Computed values

In₇P₄As₃ [R3m], R3m order with 43% unlike pairs by revPBE0 (remark: doubtful: it includes the strain energy of another functional's geometry) → configurational energy relative to the ordered R3m structure containing 29% unlike pairs 0.132 meV/atom
HfZr₂S₃Se₃ [R3] by HSE06+D3(BJ) → calculated VBM–CBM gap 1.35 eV